Calculated properties

crystal & symmetry & method & result \\
\hline
La6As3P2Se & C2/m & r2SCAN+rVV10 & C44 72.6 GPa; C55 38.5 GPa; C66 34.6 GPa; C15 17.8 GPa; C25 -9.4 GPa; C35 -7.5 GPa \\
Ba3Y2MoO9 & P-3m1 & r²SCAN & C11 222 GPa; C12 80.6 GPa; C13 87.0 GPa; C33 217 GPa; C44 81.8 GPa; C14 -22.1 GPa \\
Mn3Ni & P63/mmc & r²SCAN & C11 217 GPa; C12 89.5 GPa; C13 42.5 GPa; C33 240 GPa; C44 53.0 GPa \\
HfPdCuIn & F-43m & r²SCAN & C11 171 GPa; C12 137 GPa; C44 78.9 GPa \\
Y2Ti2GeSi & P4mm & r²SCAN & C11 151 GPa; C12 81.8 GPa; C13 46.7 GPa; C33 179 GPa; C44 64.5 GPa; C66 95.2 GPa \\
Sc2HfPt9 & P4/mmm & r²SCAN & C11 330 GPa; C12 178 GPa; C13 178 GPa; C33 328 GPa; C44 125 GPa; C66 124 GPa \\
Y2Sc4Si3O2 & I4/mmm & r²SCAN & C11 200 GPa; C12 84.8 GPa; C13 45.3 GPa; C33 190 GPa; C44 60.4 GPa; C66 92.7 GPa \\
La4NiIn12 & Im-3m & r²SCAN & C11 109 GPa; C12 37.3 GPa; C44 40.9 GPa \\